DFT results

[DFT-LDA] rhombohedral AlZnBa2 in R3m, rhombohedral, (11-20) surface, 8.9 Å thick film: density of states within about 0.2 eV of the Fermi level = 1.235 states/eV per atom
[r2SCAN meta-GGA] monoclinic PtV3N in C2/m, monoclinic, (100) surface, 13.2 Å thick film: density of states within about 0.2 eV of the Fermi level = 0.819 states/eV per atom
[rev-vdW-DF2] LaAg2Zn in R-3m: density of states within about 0.2 eV of the Fermi level = 0.689 states/eV per atom, mean Fermi velocity = 4.912 10⁵ m/s
[vdW-DF-cx] monoclinic Pt2La3Si4 in C2/m, monoclinic, (001) surface, 8.3 Å thick film: density of states within about 0.2 eV of the Fermi level = 0.849 states/eV per atom
[r2SCAN+rVV10] hexagonal CuMgP in P-62m, hexagonal, (10-10) surface, 5.4 Å thick film (remark: doubtful): density of states within about 0.2 eV of the Fermi level = 0.262 states/eV per atom
[DFT (PBEsol)] orthorhombic NiHf2C in Cmcm, orthorhombic, (110) surface, 16.4 Å thick film: density of states within about 0.2 eV of the Fermi level = 0.544 states/eV per atom
[DFT (PBEsol)] tetragonal Pt7Ti in I4/mmm, tetragonal, (100) surface, 3.9 Å thick film (remark: doubtful): density of states within about 0.2 eV of the Fermi level = 1.277 states/eV per atom
[HSE06 hybrid DFT] orthorhombic AlCoTi in Cmcm, orthorhombic, (001) surface, 4.0 Å thick film: density of states within about 0.2 eV of the Fermi level = 0.745 states/eV per atom